DFT-LDA run on tetragonal MnCr2CuN [P4/mmm] (remark: doubtful: it includes the strain energy of another functional's geometry) finished: formation energy per atom = -0.04 eV per atom
PBEsol+SOC run on rhombohedral BaPd4O8 [R-3m] (remark: doubtful: a missing or small moment may come from starting with too little spin, or none) finished: D(E) averaged from about 0.4 eV below to about 0.4 eV above E_F = 0.826 states/eV per atom
HSE run on tetragonal Mg2Rh4GaSi [P4/mmm] (remark: doubtful: it includes the strain energy of another functional's geometry) finished: formation energy per atom = -0.98 eV per atom
PET-OMAD-S (machine-learned potential) run on CaZn3O4 [P-43m] finished: mean atomic volume = 12.9 Å³/atom